CoZn2K3F9 (#164) was studied in r2SCAN+U, where its mean atomic volume equals 13.3 A^3/atom.
Within r²SCAN, YPd2AgGa2 (P-3m1) is found to have a mean atomic volume of 17.9 A^3/atom.
Within r²SCAN, SnGaAg (#129) is found to have a mean atomic volume of 20.8 A^3/atom.
MoSc6As2 (#189) was studied in r²SCAN, where its mean atomic volume equals 20.6 A^3/atom.
Within r²SCAN, ZnCu2Sr5 (#140) is found to have a mean atomic volume of 34.0 A^3/atom.
Within r²SCAN, GaCu3La2 (#25) is found to have a mean atomic volume of 21.4 A^3/atom.
Within r²SCAN, NbTaB3 (#63) is found to have a mean atomic volume of 10.0 A^3/atom.
Within r²SCAN, Zn4Y (#139) is found to have a mean atomic volume of 17.2 A^3/atom.
Within r2SCAN+U, Sr2HoMoO6 (P21/c) is found to have a mean atomic volume of 13.8 A^3/atom.
Within r²SCAN, AlMg2AgS4 (#121) is found to have a mean atomic volume of 22.0 A^3/atom.
Within r2SCAN+rVV10, KAgBeBr4 (P21/m) is found to have a mean atomic volume of 26.9 A^3/atom.
Sc4Ge3 (I-43d) was studied in r²SCAN, where its mean atomic volume equals 20.1 A^3/atom.
Within r²SCAN, Ru5CoSc6 (#71) is found to have a mean atomic volume of 16.2 A^3/atom.
Na5SrNbP4 (Cc) was studied in r²SCAN, where its mean atomic volume equals 25.0 A^3/atom.
Within r²SCAN, Pt2Ru3Ta3 (#47) is found to have a mean atomic volume of 15.4 A^3/atom.
Y6RhCu5 (Cmmm) was studied in r²SCAN, where its mean atomic volume equals 20.6 A^3/atom.